Simulation summary

1. Sc3InGaN5 [Cm, #8], -2.4% biaxial strain in the (001) plane: PET-OMat-S (machine-learned potential) volume 11 Å³/atom